Q: What does DFT (LDA) give for In substituting for Ge (site 1 of 2) in Ge2SiN4 in Cc (1 in 8) (remark: doubtful: it includes the strain energy of another functional's geometry)?
A: The substitution energy E_sub is 2.8 eV.

Q: What does DFT (r2SCAN) give for TiTaAl2 in C2/m?
A: The D(E) averaged from about 0.4 eV below to about 0.4 eV above E_F is 0.553 states/eV per atom.

Task: estimate the DFT-PBEsol result for HfTi3O8 in Amm2.
Answer: mass per unit volume 5.692 g/cm³, average nearest-neighbor distance ⟨d_NN⟩ 1.882 angstrom, a-axis lattice constant 3.722 angstrom, unit-cell edge length b 6.248 angstrom and average distance from Ti to its 4 nearest neighbors 1.899 angstrom

Q: What does DFT (LDA) give for a (11-20)-oriented ZnBeO2 surface in P3m1, no. 156 (7.4 Å thick film)?
A: The CBM depth below vacuum is 4.0 eV.

Q: What does DFT (LDA) give for the (10-10) surface of TaGeC2 in P63mc (14.1 Å film)?
A: The average nearest-neighbor distance ⟨d_NN⟩ is 1.974 angstrom, the geometric slab thickness excluding atomic radii is 12.85 angstrom and the shortest interatomic distance d_min is 1.891 angstrom.

Q: What does DFT-PBEsol give for a (11-20)-oriented TiO2 surface in P6222, no. 180 (12.4 Å thick film)?
A: The IP is 7.3 eV.
In experiments on TiO2 (phase not stated), the ionisation energy is 7.3 eV.

Q: What does PET-OMat-S (machine-learned potential) give for a (10-10)-oriented Sn2AuLi surface in P-3m1, no. 164 (3.8 Å thick film)?
A: The surface energy is 0.4 J/m^2.

Q: What does r2SCAN+D3(BJ)-ATM give for vanadium on the Hf site (next to 4 S and 2 Se) in ZrHf3S5Se3 in Cm, no. 8 (1/6 substitution)?
A: The substitution energy E_sub is 2.9 eV.